## Au₃Ni₂Fe₃ (P2/m)
PBEsol results
near-Fermi-level density of states (DOS, window half-width ≈ 0.4 eV): 0.876 states/eV per atom
degree of spin polarisation around EF: -57.82 %
largest atomic spin magnetic moment: 2.810 Bohr magnetons

## Si₅C₄Ge (Cm)
PBE+D3(BJ) results
near-Fermi-level density of states (DOS, window half-width ≈ 0.4 eV): 0.079 states/eV per atom

## Co₈NbTa₂Ti (P3m1), neutral Ta vacancy (VTa) (next to 12 Co, 3 Nb and 1 Ti), cell size N_atoms = 36
PBEsol results
near-Fermi-level density of states (DOS, window half-width ≈ 0.4 eV): 1.365 states/eV per atom
degree of spin polarisation around EF: -9.58 %
largest atomic spin magnetic moment: 0.647 Bohr magnetons

## LiFeP (P4/nmm), neutral Fe vacancy, 24-atom cell
LDA results
near-Fermi-level density of states (DOS, window half-width ≈ 0.4 eV): 0.449 states/eV per atom

## rock-salt HfC (Fm3̄m), neutral C interstitial (Cᵢ), cell size N_atoms = 32
r2SCAN results
near-Fermi-level density of states (DOS, window half-width ≈ 0.4 eV): 0.140 states/eV per atom

## TaNb2N3 (P-6m2), W substituting for Nb, 1 in 8
PW91 results
remark: doubtful: the average over energy may be far from the value at the Fermi level itself, and can even change the other way
near-Fermi-level density of states (DOS, window half-width ≈ 0.4 eV): 0.097 states/eV per atom

## MoTiS₃Se (P3m1), neutral Se antisite on the S site (SeS) (site 1 of 6), cell size N_atoms = 36
PBE results
near-Fermi-level density of states (DOS, window half-width ≈ 0.4 eV): 0.271 states/eV per atom

## LaB₆ (Pm3̄m), neutral B interstitial (Bᵢ), cell size N_atoms = 28
rSCAN results
near-Fermi-level density of states (DOS, window half-width ≈ 0.4 eV): 0.130 states/eV per atom

## rock-salt VC (Fm-3m), Zr substituting for V, 1 in 16
LDA results
near-Fermi-level density of states (DOS, window half-width ≈ 0.4 eV): 0.548 states/eV per atom

## Ti₃LaSi₄ (Pm), Sb substituting for Si (SbSi) (site 3 of 4), doped with 6.25% antimony
PBE results
near-Fermi-level density of states (DOS, window half-width ≈ 0.4 eV): 0.617 states/eV per atom

## Nb₈As₃P₅ (Cm), neutral P antisite on the Nb site (PNb) (site 7 of 8), cell size N_atoms = 32
r2SCAN results
near-Fermi-level density of states (DOS, window half-width ≈ 0.4 eV): 0.348 states/eV per atom

## MoHfSe₄ (P3̄m1)
r2SCAN+rVV10 results
near-Fermi-level density of states (DOS, window half-width ≈ 0.4 eV): 0.138 states/eV per atom

## In₅CuO₈ (F4̄3m)
RPBE results
near-Fermi-level density of states (DOS, window half-width ≈ 0.4 eV): 0.222 states/eV per atom

## Ti₄CN (Cmmm)
LDA results
near-Fermi-level density of states (DOS, window half-width ≈ 0.4 eV): 0.582 states/eV per atom

## χ-Co₃W, Pd substituting for Co (PdCo), 1 of 18 replaced
r2SCAN results
near-Fermi-level density of states (DOS, window half-width ≈ 0.4 eV): 0.601 states/eV per atom
degree of spin polarisation around EF: -1.06 %
cell spin magnetic moment: 11.03 Bohr magnetons
largest atomic spin magnetic moment: 0.982 Bohr magnetons

## WTiCP (P6̄m2)
PBE results
near-Fermi-level density of states (DOS, window half-width ≈ 0.4 eV): 0.378 states/eV per atom

## MnB₂ (P6/mmm), neutral Mn vacancy (VMn), cell size N_atoms = 24
WC results
near-Fermi-level density of states (DOS, window half-width ≈ 0.4 eV): 0.312 states/eV per atom
degree of spin polarisation around EF: 19.48 %
cell spin magnetic moment: 3.706 Bohr magnetons
largest atomic spin magnetic moment: 2.195 Bohr magnetons

## Ti₂Zr (P6̄m2), Mo substituting for Zr (MoZr), 1 of 12 replaced
PBEsol results
near-Fermi-level density of states (DOS, window half-width ≈ 0.4 eV): 1.237 states/eV per atom

## Au₄NaK (P6₃mc)
PBE+D3 results
near-Fermi-level density of states (DOS, window half-width ≈ 0.4 eV): 0.240 states/eV per atom

## PdPt₃Fe₁₂ (I4/mmm), neutral Pt vacancy (VPt) (site 2 of 2), cell size N_atoms = 32
r2SCAN results
near-Fermi-level density of states (DOS, window half-width ≈ 0.4 eV): 0.836 states/eV per atom
degree of spin polarisation around EF: -70.57 %
cell spin magnetic moment: 72.42 Bohr magnetons
largest atomic spin magnetic moment: 3.029 Bohr magnetons

## Si₂CGe (P4̄m2), ε_biaxial = -1%, strain plane (001) in the ordered-cell basis
LDA results
near-Fermi-level density of states (DOS, window half-width ≈ 0.4 eV): 0.143 states/eV per atom

## ZrTiCN (P4/mmm), Pb substituting for Ti (PbTi), 1 of 8 replaced
PBEsol results
near-Fermi-level density of states (DOS, window half-width ≈ 0.4 eV): 0.324 states/eV per atom

## Al₅CuMoW (Cmmm), ε_biaxial = +1.5%, strain plane (110) in the ordered-cell basis
PBE results
near-Fermi-level density of states (DOS, window half-width ≈ 0.4 eV): 0.191 states/eV per atom

## MoVN₂ (P3̄m1), neutral vanadium vacancy (Vac_V), cell size N_atoms = 36
PBE results
near-Fermi-level density of states (DOS, window half-width ≈ 0.4 eV): 0.443 states/eV per atom